Simulation summary

slab model of the monoclinic Hf0.5Zr0.5O2 (001) surface (P21/c, free-standing, 6 cation layers), Hf and Zr in alternate planes, with 2 H2O taken up on each face per 27 Å² cell by PBEsol on r2SCAN+rVV10 geometries (remark: the same calculation in r2SCAN+rVV10 missed its lab check) => E_surf (mean of both faces, relative to the crystal and free H2O at 0 K) -0.14 J/m2, mean H2O uptake energy per molecule, relative to the adsorbate-free film (negative if downhill) -1.461 eV
amorphous 2:2:1 indium-gallium-zinc oxide, O atom (bonded to 2 Ga and 1 Zn at 1.83 to 1.94 Å), defect-free, quenched sample 6 by r2SCAN (remark: such values missed their lab check; a learned potential made the glass) => ¹⁷O C_Q 5.65 MHz, EFG asymmetry parameter η 0.63
clean a-InGaZnO4 slab, surface O atom (bonded to H and 2 Ga; 0.4 Å below the adsorbate-free surface's top heavy atom) beside reacted H2S (split into SH (on Zn) and H (on O)), coverage 0.86 per nm² by r2SCAN ΔSCF on r2SCAN+rVV10 geometries (remark: its lab check passed, but had no case like this; one small patch, and a learned potential made the glass; other products may be lower) => EB(O 1s) (adsorbate-free surface E_vac = 0, calibrated to one experimental line) 539.32 eV, binding energy offset of the oxygen 1s photoemission peak from the substrate's own peak 3.29 eV, O 1s initial-state shift vs. the substrate line 2.08 eV, screening component of the substrate-referenced oxygen 1s binding-energy shift 1.21 eV
O vacancy close to the interface between Al2O3 and the cation-terminated (001) surface of In0.5Ga0.5As, 0.1 Å into the In0.5Ga0.5As from interface 1, the upper cation-terminated (001) face of In0.5Ga0.5As against Al2O3, total charge +2, reaction: H in the O vacancy + H on a nearby anion → the vacancy + H2 by HSE06 + transition-state theory with a kT/h prefactor (remark: one path at one site in one model; not checked against measurements) => base-10 logarithm of the zero-point-corrected forward rate in s⁻¹ at 125 °C -5.1, base-10 logarithm of the zero-point-corrected forward rate in s⁻¹ at 400 °C 2.5
diamond (C), nitrogen-vacancy (NV) center, charge -2, spin 1/2, about Cs symmetry, nucleus: C with 4 C at 1.49 to 1.55 Å, 1.49 Å from the atom with the most spin, mean of 2 alike by DD-PBE0 on HSE06 geometries => isotropic ¹³C hyperfine coupling constant -14.5 MHz, anisotropic ¹³C HFC A_aniso (A∥ = A_iso + 2A_aniso) 0.84 MHz, N↑ − N↓ in the atom's Voronoi cell -0.004 electrons
amorphous 1:2:1 indium-gallium-zinc oxide, O atom (bonded to 2 In and 1 Ga; 3.64 Å from the defect) at interstitial H (charge -1; as a hydroxyl; nearest metals Ga at 2.4 Å, In at 2.5 Å, Ga at 3.0 Å, In at 3.3 Å and Ga at 3.3 Å) by HSE06 on r2SCAN geometries (remark: such values missed their lab check; a learned potential made the glass; metals trap two of the electrons, and in HSE06 such forms are almost never as stable as charge +1; includes a lasting rearrangement of the glass) => ¹⁷O C_Q 5.64 MHz
gas-phase ligand-exchange reaction MoOCl4 + Si2H6 → MoH(O)Cl3 + SiH3SiH2Cl by ωB97X-D3(BJ) => Mo–Cl interatomic distance for the bond that reacts in the first reactant 2.27 angstrom, Mo–Cl Mayer bond order in the first reactant (reacting bond) 1.09, Hirshfeld stockholder charge of the first reactant's molybdenum atom 0.82 e, length of the silicon–hydrogen bond that reacts in the second reactant 1.49 angstrom, Mayer bond order of the second reactant's reacting silicon–hydrogen bond 0.95, Hirshfeld charge q(Si) at the reaction centre of the second reactant 0.2 e
CH3C(CH2)NH2* → CH2C(CH2)NH2* + H* on the Si-terminated NiSi2(111) surface by r2SCAN+rVV10//rev-vdW-DF2 (remark: not checked against measurements) => ΔE of reaction with adsorbates at infinite separation -0.41 eV
amorphous 3:1:1 indium-gallium-zinc oxide, O atom (bonded to 2 In and 1 Zn; 3.11 Å from the defect) at interstitial H (charge -1; as a hydroxyl; nearest metals Ga at 2.4 Å, Zn at 2.7 Å, Ga at 2.8 Å, Zn at 2.8 Å and Zn at 3.0 Å) by r2SCAN (remark: not checked against measurements; a learned potential made the glass; it may ionize in a larger cell; metals trap two of the electrons, and in HSE06 such forms are almost never as stable as charge +1; includes a lasting rearrangement of the glass; without the cell's charged background, about 0.2 eV higher per unit of positive charge; with the core hole its sign may differ) => O 1s BE shift (initial state only) vs. mean O BE of the defect-free film -0.61 eV, initial-state O 1s core-level binding energy shift relative to the same atom in the defect-free structure -0.28 eV
cubic SrPdSi (P213, no. 198), r2SCAN structure by r2SCAN + Boltzmann transport with a constant relaxation time (remark: this method missed its lab check on Hall coefficients for a constant mean free path) => initial slope dρ_H/dB of the ordinary Hall resistivity at 295 K (negative if electron-like) 13.0 ×10⁻¹⁰ m³/C
Rh on Ni's site in amorphous Ni60Nb40, mean over sites by r2SCAN (remark: this method missed its lab check; a learned potential made the glass; only 2 sites gave a value; sites were chosen for an easy hop of the host's atom) => activation energy of the vacancy hop relative to that of Ni itself (difference in barriers minus vacancy binding) -0.15 eV
bare amorphous HfO2, reaction MoOCl4 → MoOCl3* + Cl*, 1.19 nm² cell, gas at 10 Pa by transition-state theory on optB88-vdW//r2SCAN+rVV10 (remark: r2SCAN+rVV10 missed its lab check on sticking probabilities; an upper limit; no saddle was found; one patch of a glass that a learned potential made) => log10 γ (γ = reaction probability per collision) at 250 °C 0.0
α-Al2O3 (R-3c), Cl on O's site next to N on O's site, charge 0, C1 symmetry by r2SCAN => mean separation of the defect's nitrogen atom from 3 neighbouring aluminum atoms 1.851 angstrom, net spin magnetic moment 0 μ_B
amorphous 1:1:4 indium-gallium-zinc oxide, O atom (bonded to 1 In and 3 Zn; 3.64 Å from the defect) at interstitial H (charge +1; as a hydroxyl; nearest metals Zn at 2.3 Å, Ga at 2.4 Å, Ga at 2.7 Å, Zn at 2.8 Å and Zn at 3.2 Å) by LAK on r2SCAN geometries (remark: such values missed their lab check; a learned potential made the glass; includes a lasting rearrangement of the glass) => ¹⁷O C_Q 2.13 MHz
dehydrated amorphous SiO2 with strained, exposed Si sites and 1.4 free OH/nm², Si atom (in C4H13N2Si; bonded to H and 2 N, and to O of the surface) of reacted SiH(NMe2)3 (split into C4H13N2Si (on O) and C2H6N (on Si)), coverage 0.69 per nm² by r2SCAN ΔSCF on r2SCAN+rVV10 geometries (remark: not checked against measurements; one small patch, and a learned potential made the glass; the surface is metastable, as it has a lower form; other products may be lower) => core-level Si 2p3/2 binding-energy shift (relative to Si bonded to H and 3 N in gaseous SiH(NMe2)3) 0.97 eV, initial-state part of the Si 2p3/2 shift (relative to Si bonded to H and 3 N in gaseous SiH(NMe2)3) 1.47 eV, final-state (screening) part of the Si 2p3/2 shift (relative to Si bonded to H and 3 N in gaseous SiH(NMe2)3) -0.50 eV
dissociation of adsorbed Mo(CH2CHCH2) into adsorbed Mo(CH2CCH2) and H on Mo(321) by harmonic transition-state theory on r2SCAN+rVV10//rev-vdW-DF2 (remark: the same calculation in rev-vdW-DF2 missed its lab check on barriers) => decadic logarithm of the forward rate coefficient in s⁻¹ at 200 °C 5.8, decadic logarithm of the forward rate coefficient in s⁻¹ at 300 °C 7.1, decadic logarithm of the forward rate coefficient in s⁻¹ at 400 °C 8.0, log₁₀(k_−1/s⁻¹), reverse step, per site with θ = 1 for each reacting adsorbate, T = 300 °C 3.9
polar orthorhombic (Pca21) Hf0.5Zr0.5O2 with N on 3.12% of the anion sites and compensating vacancies on 1.56% of the O sites, (001) film at 0% biaxial strain, one quasi-random Hf16Zr16O61N2 cell, single domain, axis 1 the long one and 3 along the polarization as counted from fluorite by r2SCAN+rVV10 (remark: not checked against measurements) => elastic modulus C44 88 GPa, elastic modulus C55 89 GPa, elastic modulus C66 123 GPa
cubic W (Im-3m, no. 229), Li diffusion by exchange with a vacancy, on W's site, paired with a vacancy of W by r2SCAN (remark: this method missed its lab check on differences between solutes) => Q with thermal equilibrium vacancies 5.45 eV, Ea for diffusion at constant cv 1.84 eV
gas-phase reaction Zr(NMe2)3(SH) → Zr(NMe2)3 + SH by CCSD(T)//PBE0-D3(BJ) (remark: not checked against measurements) => ΔH_diss(298 K) of the bond 400.2 kJ mol⁻¹
WF6 + SiCl3 → WF5 + SiCl3F (abstraction, gas phase) by ωB97X-D3(BJ) => 298 K reaction entropy at 1 bar 33.8 J/(mol K), zero-point energy difference (products minus reactants) -1.0 kJ mol⁻¹
Co at the Rh(111)/3C-SiC(111) coincidence interface with Si-terminated SiC, one solute atom per 0.75 nm², matched at 4:3 surface cells, rotated by 30°, SiC strained by 0.7% and 0.7% by r2SCAN (remark: not checked against measurements; an idealized interface, with no sites tried inside the SiC; may not be fully relaxed; the conductor would break within itself first; includes a transfer of charge that parted faces wouldn't have) => ΔE_seg (free surface) for a solute moving from a bulk Rh substitutional site onto the SiC fracture surface, negative if bound 0.36 eV
W2C (P-31m), Ag on C's site, the lowest of the inequivalent sites, rich limits set by the pure elements or spontaneous vacancies, ignoring other compounds by PBEsol on r2SCAN geometries (remark: not checked against measurements) => solution energy of Ag under W-rich conditions, relative to bulk Ag 6.09 eV, solution energy of Ag under C-rich conditions, relative to bulk Ag 6.29 eV
gaseous ZrCl2(OH)⁻, singlet, anion of: dichloro(hydroxo)zirconium by ωB97X-D3(BJ) => q_Hirshfeld(Zr) 0.01 e, charge on each chlorine atom by Hirshfeld partitioning -0.35 e, hydroxo ligand Hirshfeld charge q(OH) -0.30 e
ZnO:B (P63mc, [B] = 2.6×10²¹ cm⁻³, 6.25% of Zn sites), periodic array of neutral dopants, at the undoped r2SCAN lattice, no spin-orbit coupling by HSE06 on r2SCAN geometries (remark: this method missed its lab check) => m*_opt ∥ c (undoped host, rigid bands, same n) 0.538 mₑ, basal-plane (⊥ c) electron conductivity mass of the pristine host under equivalent rigid-band n-type doping 0.557 mₑ
gas-phase dissociative electron attachment e⁻ + Mo(iPrCp)2 → Mo(iPrCp) + iPrCp⁻ by r2SCAN-D4//ωB97X-D3(BJ) (remark: not checked against measurements) => minimum energy thermochemically required for the reaction at 0 K 3.58 eV
gaseous MnH(CO)2, name: dicarbonylhydridomanganese by ωB97X-D3(BJ) (remark: a ground state's spin is unsure) => zero-point energy correction 0.515 eV, ω_min (harmonic) 62 1/cm, highest harmonic frequency 2181 1/cm
amorphous ternary oxide containing indium and gallium in a mole ratio of 1 to 1, Ga atom (bonded to 4 O; 3.56 Å from the defect) at interstitial H (charge +1; as a hydroxyl; nearest metals In at 2.7 Å, In at 2.7 Å, In at 2.7 Å, Ga at 3.0 Å and In at 3.3 Å) by HSE06 on r2SCAN geometries (remark: such values missed their lab check; a learned potential made the glass; the sign means little, as η is near 1) => ⁷¹Ga NMR quadrupolar coupling parameter C_Q -23.2 MHz
clean (100) surface of silicon with buckled dimers in a p(2×2) arrangement, one impact of a neutral 12 eV H atom, incident along the normal, aimed at a point 0.1 Å from the middle of the widest gap between the top atoms, on a line that passes 2.00 Å from Si 1.4 Å below the top and 0.10 Å from Si 2.7 Å below the top, slab at 0 K, depths below the host's highest atom, negative above it by r2SCAN molecular dynamics (remark: one trajectory, not a mean) => rise in potential energy 7.9 fs into the simulation -0.13 eV, rise in potential energy 9.2 fs into the simulation -0.43 eV, rise in potential energy 12 fs into the simulation -0.16 eV, rise in potential energy 13.4 fs into the simulation -0.11 eV, rise in potential energy 14.8 fs into the simulation 0.05 eV, rise in potential energy 17.7 fs into the simulation 0.60 eV
amorphous ternary oxide containing gallium and zinc in a mole ratio of 1 to 5, O atom (neighbours Ga at 1.79 Å (which has 3 O), Zn at 1.93 Å (4 O), Zn at 2.04 Å (4 O); 2.87 Å from the defect) at an O vacancy (charge +1; the missing O was bonded to 1 Ga and 2 Zn; nearest metals Ga at 1.8 Å, Zn at 1.9 Å, Zn at 2.0 Å, Zn at 3.2 Å and Ga at 3.2 Å) by LAK on r2SCAN geometries (remark: not checked against measurements; a learned potential made the glass; this form is never the stable one in HSE06) => ¹⁷O Fermi contact term -27.9 MHz, principal ¹⁷O hyperfine coupling constant of smallest magnitude -15.1 MHz, ¹⁷O hyperfine tensor eigenvalue of second-largest magnitude -15.6 MHz, principal ¹⁷O HFCC (largest in magnitude) -52.9 MHz
Ru/o-Hf0.5Zr0.5O2/Ru stack in short circuit ((111)-oriented Pca2_1 film, (0001)-oriented metal), 6 cation planes thick, ordered alloy, hcp Ru strained to fit the film, abrupt single-domain model, polarization counted from cubic fluorite, with 1 O added for each outermost cation at its top interface, polarized away from the top interface, at the interface that the polarization points toward by r2SCAN+rVV10 (remark: not checked against measurements) => number of contacts per unit area between film O and electrode Ru atoms 6.6 per nm², closest O(film)···Ru(electrode) contact 2.05 angstrom, mean contact distance between the film's oxygen and the electrode's ruthenium atoms 2.09 angstrom, number of contacts per unit area between film Zr and electrode Ru atoms 17.7 per nm², closest Zr(film)···Ru(electrode) contact 2.98 angstrom, mean contact distance between the film's zirconium and the electrode's ruthenium atoms 3.44 angstrom
hexagonal Os (P63/mmc, no. 194), free-standing wire, 1.23 nm across and running along [2-1-10],, 23 atoms per repeat, 300 K, current along the wire by PBEsol + non-self-consistent spin-orbit coupling on rescaled r2SCAN geometries (remark: not checked against measurements; functionals differ widely on its moments; its moments gain little, and may vanish with more k-points) => G_ball (ΔEF = -0.2 eV) 20.5 G₀, G_ball (ΔEF = -0.1 eV) 20.0 G₀, G_ball (ΔEF = +0.1 eV) 19.2 G₀, G_ball (ΔEF = +0.2 eV) 19.2 G₀
Pt(PF3)4 adsorbed on Si-terminated PtSi(011) (axes b < a < c) by detailed balance with unit sticking on rev-vdW-DF2 (remark: this method missed its lab check on binding energies) => desorption rate constant at 200 °C, log10(k/s⁻¹) 12.4, desorption rate constant at 300 °C, log10(k/s⁻¹) 13.2, desorption rate constant at 400 °C, log10(k/s⁻¹) 13.7